Task: estimate the HSE06 + spin-orbit coupling result for In0.375Ga0.625As/In0.25Al0.6875Ga0.0625As on In0.375Ga0.625As(001).
Answer: E$_{c}$(In$_{0.25}$Al$_{0.6875}$Ga$_{0.0625}$As) - E$_{c}$(In$_{0.375}$Ga$_{0.625}$As) 0.753 eV, E$_{v}$(In$_{0.375}$Ga$_{0.625}$As) - E$_{v}$(In$_{0.25}$Al$_{0.6875}$Ga$_{0.0625}$As) 0.355 eV, theoretical band gap E$_{g}$ of In$_{0.375}$Ga$_{0.625}$As 0.743 eV and theoretical band gap E$_{g}$ of In$_{0.25}$Al$_{0.6875}$Ga$_{0.0625}$As 1.85 eV

Task: estimate the HSE06 + spin-orbit coupling result for the In$_{x}$Ga$_{1-x}$As (x = 0.6875)/In$_{x}$Al$_{1-x}$As (x = 0.3125) heterojunction, strained to In$_{0.3125}$Al$_{0.6875}$As (001).
Answer: E$_{c}$(In$_{0.3125}$Al$_{0.6875}$As) - E$_{c}$(In$_{0.6875}$Ga$_{0.3125}$As) 0.922 eV, E$_{v}$(In$_{0.6875}$Ga$_{0.3125}$As) - E$_{v}$(In$_{0.3125}$Al$_{0.6875}$As) 0.462 eV, theoretical band gap E$_{g}$ of In$_{0.6875}$Ga$_{0.3125}$As 0.498 eV and theoretical band gap E$_{g}$ of In$_{0.3125}$Al$_{0.6875}$As 1.88 eV

Q: What does HSE06 + spin-orbit coupling give for In0.5Ga0.5As/In0.25Al0.75As0.8125Sb0.1875 on InP(001)?
A: The E$_{c}$(In$_{0.25}$Al$_{0.75}$As$_{0.8125}$Sb$_{0.1875}$) - E$_{c}$(In$_{0.5}$Ga$_{0.5}$As) is 0.832 eV, the E$_{v}$(In$_{0.5}$Ga$_{0.5}$As) - E$_{v}$(In$_{0.25}$Al$_{0.75}$As$_{0.8125}$Sb$_{0.1875}$) is 0.168 eV, the theoretical band gap E$_{g}$ of In$_{0.5}$Ga$_{0.5}$As is 0.652 eV and the theoretical band gap E$_{g}$ of In$_{0.25}$Al$_{0.75}$As$_{0.8125}$Sb$_{0.1875}$ is 1.65 eV.

Task: estimate the HSE06 + spin-orbit coupling result for the AlN/Al$_{x}$Ga$_{1-x}$N (x = 0.375) heterojunction, strained to GaN (0001).
Answer: E$_{c}$(Al$_{0.375}$Ga$_{0.625}$N) - E$_{c}$(AlN) -0.944 eV, theoretical band gap E$_{g}$ of AlN 5.08 eV and theoretical band gap E$_{g}$ of Al$_{0.375}$Ga$_{0.625}$N 3.88 eV

Q: What does HSE06 + spin-orbit coupling give for the In$_{0.1875}$Ga$_{0.8125}$As$_{0.75}$Sb$_{0.25}$/Al$_{x}$Ga$_{1-x}$As (x = 0.9375) heterojunction, strained to GaAs (001)?
A: The E$_{c}$(Al$_{0.9375}$Ga$_{0.0625}$As) - E$_{c}$(In$_{0.1875}$Ga$_{0.8125}$As$_{0.75}$Sb$_{0.25}$) is 0.236 eV, the E$_{v}$(In$_{0.1875}$Ga$_{0.8125}$As$_{0.75}$Sb$_{0.25}$) - E$_{v}$(Al$_{0.9375}$Ga$_{0.0625}$As) is 1.01 eV, the theoretical band gap E$_{g}$ of In$_{0.1875}$Ga$_{0.8125}$As$_{0.75}$Sb$_{0.25}$ is 0.726 eV and the theoretical band gap E$_{g}$ of Al$_{0.9375}$Ga$_{0.0625}$As is 1.97 eV.

Q: What does HSE06 + spin-orbit coupling give for the In$_{x}$Ga$_{1-x}$As (x = 0.125)/Al$_{x}$Ga$_{1-x}$As (x = 0.6875) heterojunction, strained to In$_{0.125}$Ga$_{0.875}$As (001)?
A: The E$_{c}$(Al$_{0.6875}$Ga$_{0.3125}$As) - E$_{c}$(In$_{0.125}$Ga$_{0.875}$As) is 0.470 eV, the E$_{v}$(In$_{0.125}$Ga$_{0.875}$As) - E$_{v}$(Al$_{0.6875}$Ga$_{0.3125}$As) is 0.377 eV, the theoretical band gap E$_{g}$ of In$_{0.125}$Ga$_{0.875}$As is 1.05 eV and the theoretical band gap E$_{g}$ of Al$_{0.6875}$Ga$_{0.3125}$As is 1.90 eV.

Q: What does HSE06 + spin-orbit coupling give for the Al$_{x}$Ga$_{1-x}$As (x = 0.1875)/Al$_{x}$Ga$_{1-x}$As (x = 0.3125) heterojunction, strained to GaAs (001)?
A: The E$_{c}$(Al$_{0.3125}$Ga$_{0.6875}$As) - E$_{c}$(Al$_{0.1875}$Ga$_{0.8125}$As) is 0.112 eV, the E$_{v}$(Al$_{0.1875}$Ga$_{0.8125}$As) - E$_{v}$(Al$_{0.3125}$Ga$_{0.6875}$As) is 0.0723 eV, the theoretical band gap E$_{g}$ of Al$_{0.1875}$Ga$_{0.8125}$As is 1.53 eV and the theoretical band gap E$_{g}$ of Al$_{0.3125}$Ga$_{0.6875}$As is 1.72 eV.

Task: estimate the HSE06 + spin-orbit coupling result for Si0.03125Ge0.96875/Si on Si0.5Ge0.5(001).
Answer: E$_{c}$(Si) - E$_{c}$(Si$_{0.03125}$Ge$_{0.96875}$) -0.681 eV, E$_{v}$(Si$_{0.03125}$Ge$_{0.96875}$) - E$_{v}$(Si) 0.754 eV, theoretical band gap E$_{g}$ of Si$_{0.03125}$Ge$_{0.96875}$ 0.719 eV and theoretical band gap E$_{g}$ of Si 0.793 eV

Q: What does HSE06 + spin-orbit coupling give for the CdSe/Zn$_{0.25}$Mg$_{0.75}$Se$_{0.0625}$Te$_{0.9375}$ heterojunction, strained to ZnTe (001)?
A: The E$_{c}$(Zn$_{0.25}$Mg$_{0.75}$Se$_{0.0625}$Te$_{0.9375}$) - E$_{c}$(CdSe) is 1.55 eV, the E$_{v}$(CdSe) - E$_{v}$(Zn$_{0.25}$Mg$_{0.75}$Se$_{0.0625}$Te$_{0.9375}$) is -0.336 eV, the theoretical band gap E$_{g}$ of CdSe is 1.38 eV and the theoretical band gap E$_{g}$ of Zn$_{0.25}$Mg$_{0.75}$Se$_{0.0625}$Te$_{0.9375}$ is 2.60 eV.

Task: estimate the HSE06 + spin-orbit coupling result for the In$_{x}$Ga$_{1-x}$As (x = 0.875)/Al$_{0.25}$Ga$_{0.75}$P$_{0.0625}$Sb$_{0.9375}$ heterojunction, strained to InP (001).
Answer: E$_{c}$(Al$_{0.25}$Ga$_{0.75}$P$_{0.0625}$Sb$_{0.9375}$) - E$_{c}$(In$_{0.875}$Ga$_{0.125}$As) 1.07 eV, E$_{v}$(In$_{0.875}$Ga$_{0.125}$As) - E$_{v}$(Al$_{0.25}$Ga$_{0.75}$P$_{0.0625}$Sb$_{0.9375}$) -0.567 eV, theoretical band gap E$_{g}$ of In$_{0.875}$Ga$_{0.125}$As 0.369 eV and theoretical band gap E$_{g}$ of Al$_{0.25}$Ga$_{0.75}$P$_{0.0625}$Sb$_{0.9375}$ 0.873 eV

Task: estimate the HSE06 + spin-orbit coupling result for the In$_{0.25}$Al$_{0.375}$Ga$_{0.375}$As/Al$_{x}$Ga$_{1-x}$As (x = 0.0625) heterojunction, strained to GaAs (001).
Answer: E$_{c}$(Al$_{0.0625}$Ga$_{0.9375}$As) - E$_{c}$(In$_{0.25}$Al$_{0.375}$Ga$_{0.375}$As) -0.0745 eV, E$_{v}$(In$_{0.25}$Al$_{0.375}$Ga$_{0.375}$As) - E$_{v}$(Al$_{0.0625}$Ga$_{0.9375}$As) -0.0688 eV, theoretical band gap E$_{g}$ of In$_{0.25}$Al$_{0.375}$Ga$_{0.375}$As 1.52 eV and theoretical band gap E$_{g}$ of Al$_{0.0625}$Ga$_{0.9375}$As 1.37 eV

Task: estimate the a dielectric-dependent hybrid + spin-orbit coupling result for the YGaO$_{3}$/PbTiO$_{3}$ heterojunction, strained to CaTiO$_{3}$ (001) (remark: this method failed a lab check: barrier for electrons).
Answer: E$_{c}$(PbTiO$_{3}$) - E$_{c}$(YGaO$_{3}$) -2.47 eV